Formula, Symmetry, System, Functional, Result
TiPt3S6Se2, "P3m1, no. 156", -, PBE+D3(BJ), density 7.357 g/cm³; mean distance to the nearest neighbour 2.428 Å; lattice constant a 3.580 Å; lattice constant c 20.00 Å; mean distance from the Ti site to its 6 nearest neighbours 2.464 Å
AgCuTa2O6, "R32, no. 155", +0.5% [0001] uniaxial strain, PBEsol, volume 11.5 Å³ per atom
L10 MnGa, P4/mmm, -, PBEsol, density of states within about 0.2 eV of the Fermi level 0.462 states/eV per atom; mean Fermi velocity 5.262 10⁵ m/s; spin polarisation near the Fermi level -26.44 %; largest spin moment on one atom 2.376 μB
InAl2Sb3, "P3m1, no. 156", -, SevenNet-l3i5 (machine-learned potential), shear modulus (Hill average) 15.30 GPa; Young's modulus (Hill average) 40.93 GPa; elastic constant C11 66.60 GPa; elastic constant C12 32.84 GPa; elastic constant C13 28.31 GPa; elastic constant C33 65.73 GPa